Simulation summary

| compound | symmetry | case | method | remark | result |
|---|---|---|---|---|---|
| Zn3In2Ge3N8 | Cmm2 | neutral In vacancy (site 1 of 2), 32-atom cell, from the pure elements | r2SCAN meta-GGA | doubtful: the cell, or its vacuum, may be too small for this result | formation energy 3.54 eV |
| MgZr2Mo | P4/mmm | (110) surface, 4.8 Å film | DFT (PBEsol) | - | density of states within about 0.2 eV of the Fermi level 1.051 states/eV per atom |
| Pd<sub>2</sub>Ba<sub>3</sub>Ge<sub>4</sub> | #12 | (110) face, 7.9 Å film | r2SCAN meta-GGA | - | mean distance to the nearest neighbour 2.697 Å; distance between the film's outermost nuclei 6.711 Å; shortest distance between two atoms 2.408 Å |
| HfGeO4 | Cmmm | (010) surface, 9.9 Å film | HSE06@PBE | - | electron affinity 5.49 eV |
| CoNiCu2 | C2/m | - | DFT (PBEsol) | - | formation energy 0.13 eV per atom |
| SnTi<sub>3</sub> | #221 | manganese substitutional on titanium (MnTi), 1 in 24 | BEEF-vdW | doubtful: the result may owe much to the strain of another method's geometry | net spin moment of the cell 2.158 μB |
| Ba3Ga2 | C2/c | (110) surface, 18.4 Å film | PET-OMat-S (machine-learned potential) | - | surface energy 0.24 J/m² |
| Sr3Cu2Zn2As4 | P-3m1 | Ni substituting for Cu, 1 in 6 | HSE06 hybrid DFT | - | density of states within about 0.4 eV of the Fermi level 0.078 states/eV per atom |
| AlCo<sub>3</sub>Sc<sub>2</sub> | #166 | neutral vacant aluminum site (VAl), 24-atom cell | r2SCAN meta-GGA | doubtful: the cells may be in different spin or electronic states, so their differences needn't come from the stated change | density of states within about 0.4 eV of the Fermi level 0.819 states/eV per atom |
| HfFeNiSi2 | I-4m2 | (100) surface, 5.5 Å film | HSE06 hybrid DFT | - | density of states within about 0.2 eV of the Fermi level 0.386 states/eV per atom; spin polarisation near the Fermi level 27.27 %; largest spin moment on one atom 2.596 μB |
| Ga<sub>2</sub>Au<sub>3</sub>Pd<sub>3</sub> | #189 | zinc substitutional on palladium (ZnPd), 1 in 9 | r2SCAN meta-GGA | - | density of states within about 0.4 eV of the Fermi level 0.353 states/eV per atom |
| NbSe2 | P63/mmc | In substituting for Nb (site 2 of 2), 1 in 12 | rev-vdW-DF2 | - | density of states within about 0.4 eV of the Fermi level 0.610 states/eV per atom |
| Ni<sub>2</sub>Nb | #139 | neutral nickel-on-niobium antisite defect (NiNb), 27-atom cell, Ni-rich | r2SCAN meta-GGA | - | formation energy 0.53 eV |
| LiLa2NbO6 | P21/c | (010) surface, 8.6 Å film | HSE06 hybrid DFT | - | theoretical smallest direct gap 4.904 eV |
| SnPb<sub>3</sub>S<sub>4</sub> | #65 | indium substitutional on lead (InPb) (site 2 of 2), 1 in 12 | DFT (PBEsol) | - | lattice constant a 8.261 Å; lattice constant b 11.70 Å; lattice constant c 4.140 Å; mean distance from the doped site to its 6 nearest neighbours 2.921 Å; change in volume per atom -0.760 % |
| Hf<sub>6</sub>GeAs<sub>2</sub> | #157 | - | DFT (PBEsol) | - | density of states within about 0.4 eV of the Fermi level 0.451 states/eV per atom |
| SnFeMnTa | #216 | (110) face, 6.4 Å film | r2SCAN meta-GGA | - | mean distance to the nearest neighbour 2.616 Å; distance between the film's outermost nuclei 5.076 Å; shortest distance between two atoms 2.581 Å |
| ordered HgSe<sub>0.2</sub>Te<sub>0.8</sub> | #8 | cadmium substitutional on mercury (CdHg) (site 5 of 5), 1 in 15 | M08-HX | - | theoretical widest gap near the Fermi level 2.224 eV; theoretical gap between filled and empty levels 2.224 eV |
| Au<sub>3</sub>RbSi | #146 | germanium substitutional on silicon (GeSi), 1 in 7 | r2SCANh | doubtful | theoretical widest gap near the Fermi level 0.449 eV; theoretical gap between filled and empty levels 0.449 eV |
| YRuIn5 | P4/mmm | neutral Y interstitial, 28-atom cell | r2SCAN meta-GGA | - | density of states within about 0.4 eV of the Fermi level 0.379 states/eV per atom |
| AgRbH<sub>2</sub>Br<sub>4</sub> | #23 | (010) face, 12.1 Å film | HSE06 hybrid DFT | - | ionization potential 6.82 eV |
| GaCdSbTe | #160 | (11-20) face, 6.6 Å film | TASK | - | theoretical band gap 1.18 eV |
| stannite SnHgCu<sub>2</sub>Se<sub>4</sub> | #121 | - | rMS-RPBEl | - | theoretical gap between filled and empty levels 0.000 eV |
| nickel disulfide | #14 | two-dimensional crystal, 2 layers | HISS | - | ionization potential 6.46 eV |
| Mo<sub>2</sub>ZrN<sub>3</sub> | #193 | neutral vacant nitrogen site (VN), 36-atom cell | r2SCAN meta-GGA | - | mean outward shift of the defect site's first shell of neighbours 0.011 Å; largest shift of a host atom 0.040 Å |
| Mg3Hg2Se5 | I-4m2 | - | DFT (PBEsol) | - | volume 27.2 Å³ per atom |
| Al<sub>2</sub>CoFe | #123 | zinc substitutional on cobalt (ZnCo), 1 in 8 | PBEsol+DMFT | - | largest lasting moment of a d shell in the paramagnet 0.429 μB; largest instantaneous moment of a d shell 1.685 μB |
| MoTiSe<sub>4</sub> | #8 | neutral molybdenum-on-titanium antisite defect (MoTi), 36-atom cell, from the pure elements | HSE06+D3(BJ) | doubtful: it includes the strain energy of another functional's geometry | formation energy 1.05 eV |
| BaMgO2 | Pnma | - | HISS+SOC | - | theoretical smallest direct gap 5.570 eV |
| AlGa<sub>2</sub>Au<sub>3</sub> | - | slab cut parallel to the (001) plane, about 10 Å thick ({001} on the underlying tetragonal axes) | HSE12 | - | work function 3.99 eV |
| Nb3Te2 | I4/mmm | P substituting for Te, 1 in 10 | rev-vdW-DF2 | - | density of states within about 0.4 eV of the Fermi level 0.577 states/eV per atom |
| NaCl-type scandium monosulfide | - | rhenium substitutional on scandium (ReSc), 1 in 16 | HSE06 hybrid DFT | - | density of states within about 0.4 eV of the Fermi level 0.373 states/eV per atom |